First-principles data

HSE06 hybrid DFT predicts that SrPbCu2Sb2 (P-3m1) (remark: without LO-TO splitting) has a highest-frequency Γ mode without LO–TO splitting of 176 cm-1.

DFT-LDA gives Co2Al3 (P-3m1) (remark: without LO-TO splitting) a highest-frequency Γ mode without LO–TO splitting of 405 cm-1.

MACE-MPA-0 (machine-learned potential) gives SrAg2GaGe (I4mm) (remark: without LO-TO splitting) a highest-frequency Γ mode without LO–TO splitting of 173 cm-1.

PET-OMat-S (machine-learned potential) predicts that TiRhP (F-43m) (remark: without LO-TO splitting) has a highest-frequency Γ mode without LO–TO splitting of 278 cm-1.

PET-OMat-S+D3(BJ) (machine-learned potential) gives ZrSHCl (R3m) (+2.4% axial strain in the [1-100] direction) (remark: without LO-TO splitting) a highest-frequency Γ mode without LO–TO splitting of 1347 cm-1.

DFT (PBEsol) gives Y2ZrP3 (I4/mmm) (ε_biax = -0.5% in the (001) plane) (remark: without LO-TO splitting) a highest-frequency Γ mode without LO–TO splitting of 335 cm-1.

PET-OMAD-S (machine-learned potential) gives LiPd2In (Fm-3m) (remark: without LO-TO splitting) a highest-frequency Γ mode without LO–TO splitting of 356 cm-1.

r2SCAN meta-GGA predicts that Pb2ZnSn3Se6 (C2/m) (remark: without LO-TO splitting) has a highest-frequency Γ mode without LO–TO splitting of 257 cm-1.

r2SCAN meta-GGA predicts that NbNi4 (I4/m) (remark: without LO-TO splitting) has a highest-frequency Γ mode without LO–TO splitting of 244 cm-1.

PET-OMat-S (machine-learned potential) gives TlAlPAs (Cc) (remark: without LO-TO splitting) a highest-frequency Γ mode without LO–TO splitting of 417 cm-1.

SG4 gives Cs4BeSb2 (R-3m) (remark: without LO-TO splitting) a highest-frequency Γ mode without LO–TO splitting of 704 cm-1.

r2SCAN meta-GGA predicts that Rb2TeS2 (Cmc21) (ε_biax = +2% in the (001) plane) (remark: without LO-TO splitting) has a highest-frequency Γ mode without LO–TO splitting of 339 cm-1.

r2SCAN meta-GGA predicts that Mg3SSeTe (Cm) (remark: without LO-TO splitting) has a highest-frequency Γ mode without LO–TO splitting of 329 cm-1.

HSE06 hybrid DFT gives PbNi2Sn2O7 (I4/mmm) (remark: not the ground state; without LO-TO splitting) a highest-frequency Γ mode without LO–TO splitting of 791 cm-1.

DFT (PBEsol) predicts that Cd3Hg2S4Te (Imm2) (remark: without LO-TO splitting) has a highest-frequency Γ mode without LO–TO splitting of 268 cm-1.

HSE06 hybrid DFT gives Ti2ZnGe3 (Amm2) (remark: without LO-TO splitting) a highest-frequency Γ mode without LO–TO splitting of 318 cm-1.